Computed values

* cubic GeOTi<sub>3</sub> (Pm-3m): AM05 (remark: doubtful) net magnetic moment μ 0.17 Bohr magnetons per atom